DFT results

Formula, Symmetry, Functional, Remark, Result
ordered Al0.125In0.125Ga0.75Te0.75S0.25, Cm, r2SCAN+D3(BJ), -, calculated density 5.021 g cm⁻³; average nearest-neighbor distance 2.512 angstrom; a-axis lattice constant 34.03 angstrom; cell length b 3.986 angstrom; unit-cell parameter c 6.919 angstrom; conventional unit-cell parameter β 101.6 °
ordered BaAs1.5P1.5, Cm, HSE06, -, calculated density 4.647 g cm⁻³; average nearest-neighbor distance 2.545 angstrom; a-axis lattice constant 11.88 angstrom; cell length b 7.889 angstrom; unit-cell parameter c 4.904 angstrom; conventional unit-cell parameter β 113.0 °
L10 CoNi, P4/mmm, GGA-PBEsol, -, calculated density 9.426 g cm⁻³; average nearest-neighbor distance 2.423 angstrom; average distance from Ni to its 12 nearest neighbors 2.447 angstrom; average distance from Co to its 12 nearest neighbors 2.447 angstrom
Ti4Cu3Ag3, Amm2, r²SCAN, not the ground state, calculated density 7.578 g cm⁻³; average nearest-neighbor distance 2.673 angstrom; a-axis lattice constant 4.501 angstrom; cell length b 4.502 angstrom; unit-cell parameter c 15.26 angstrom; average distance from Cu to its 14 nearest neighbors 2.839 angstrom